First-principles data

With DFT-PBEsol, we obtain for a Se substitutional on Te (Se_Te) in Hf3Te (P1) (1 out of 8) an energy of substitution of -0.80 eV. Calculations on an Ag substitutional on Ni (Ag_Ni) in Pb3NiY5 (P63/mcm) (1 out of 4) with DFT (r2SCAN) yield an energy of substitution of 0.19 eV. With DFT-PBEsol, we obtain for a Sn substitutional on Si (Sn_Si) (site 2 of 2) in BeMgSi2As4 (I-4) (1 out of 16) an energy of substitution of 0.02 eV. With SevenNet-0 (machine-learned potential), we obtain for a Mo substitutional on Ta (Mo_Ta) in KGeTaS5 (P-1) (1 out of 6) an energy of substitution of 1.55 eV. With r²SCAN+rVV10, we obtain for an Au substitutional on Rh (Au_Rh) in cubic Laves phase Rh2La (1 out of 16) an energy of substitution of -0.12 eV. With PET-MAD-S 1.6 (machine-learned potential), we obtain for a Pd substitutional on Ag (Pd_Ag) in InZn2AgSr (C2) (1 out of 5) an energy of substitution of -0.85 eV. With MACE-MPA-0 (machine-learned potential), we obtain for Br substituting for S (6-fold site) in Nb3S4 (P63/m) (1 in 16) an energy of substitution of 1.95 eV. With r²SCAN+rVV10, we obtain for Bi substituting for Se in Ag2InGaSe2Te2 (C2) (1 in 8) (remark: doubtful: it includes the strain energy of another functional's geometry) an energy of substitution of 1.79 eV.